First-principles data

Q: What does SevenNet-l3i5 (machine-learned potential) give for Pb5Sn2Se2Te5 (R3m) (at 3 GPa)?
A: The volume per atom is 31.0 Å^3/atom.